compound  space group  method  result
W3MoSe4S4  P-6m2  r2SCAN+rVV10  valence-band hole effective mass within the ab plane 0.70 mₑ; c-axis hole effective mass 2.3 mₑ
RbHfSe2F  P21/m  r2SCAN+rVV10  hole effective mass along [010] 0.16 mₑ; c-axis hole effective mass 4.4 mₑ
potassium sulfite  P-3m1  r2SCAN  valence-band hole effective mass within the ab plane 6.7 mₑ; c-axis hole effective mass 27 mₑ
RbK2LiPb4  Cmcm  r2SCAN  effective mass of holes in the a direction 0.071 mₑ; c-axis hole effective mass 0.50 mₑ; hole effective mass along [010] 32 mₑ
CaYb2O4  Pnma  r2SCAN  hole effective mass along [010] 1.8 mₑ; c-axis hole effective mass 6.6 mₑ; effective mass of holes in the a direction 15 mₑ
Na2YNpTe4  P2/m  r2SCAN+rVV10  valence-band hole effective mass at an angle of 8° to a 0.53 mₑ; hole effective mass along [010] 1.6 mₑ; hole effective mass at 8° from the normal to the ab plane 3.9 mₑ
Bi2ZnO4  C2/m  r2SCAN+rVV10  hole effective mass along [010] 1.0 mₑ; valence-band hole effective mass at an angle of 4° to a 1.0 mₑ; hole effective mass at 4° from the normal to the ab plane 5.8 mₑ
VO(HPO4)·2H2O  P21/c  r2SCAN+U+rVV10  hole effective mass along [010] 15 mₑ
Na3Bi2VSe6  C2/m  r2SCAN+rVV10  hole effective mass at 8° from the a* axis 0.57 mₑ; hole effective mass along [010] 0.78 mₑ; hole mass 8° off the c-axis 2.4 mₑ
CsK2CrO4  I-42m  r2SCAN+U  valence-band hole effective mass within the ab plane 7.9 mₑ; c-axis hole effective mass 7.2 mₑ
α-PbNi(SeO3)2  -  r2SCAN+U  effective mass of holes in the a direction 6.8 mₑ; hole effective mass along [010] 7.3 mₑ; c-axis hole effective mass 8.3 mₑ
Ra3TiTa2O9  P-1  r2SCAN+U  hole effective mass mh* at 24° to the [01−1] axis 1.4 mₑ; hole effective mass mh* at 14° to the [011] axis 4.0 mₑ; hole effective mass at 6° from the a* axis 17 mₑ